Simulation summary

HSE06 gives trigonal Au3CuIn (P3m1) a density of states within about 0.4 eV of the Fermi level of 0.278 states/eV per atom.

PET-OMat-S (machine-learned potential) predicts that rhombohedral Nb2Cd3Ir3 (R-3m) (2 + 2 superlattice) has a formation energy of -0.06 eV/atom.

RPA@r2SCAN gives cubic CrCu3 (Pm-3m) (remark: not the ground state; doubtful: it includes the strain energy of another functional's geometry) a formation energy of 0.42 eV/atom.

HSE06 predicts that monoclinic Mg2SiAl2 (P2/m) has a volume of 17.9 Å³/atom.

mBEEF predicts that trigonal PdTeSe (P3m1) (3 + 3 superlattice) has a theoretical band gap of 0.00 eV.

PBEsol+DMFT gives tetragonal PtNi4 (I4/m) a largest lasting moment of a d shell in the paramagnet of 0.330 μB, a largest instantaneous moment of a d shell of 1.052 μB and a mass enhancement of the quasiparticles of 2.075.

r2SCAN+rVV10 predicts that monoclinic MnPtS4 (C2/m) has a formation energy of -0.66 eV/atom.

r2SCAN predicts that monoclinic CaMgTaN3 (C2) has a mean electron effective mass of 0.58 m_e.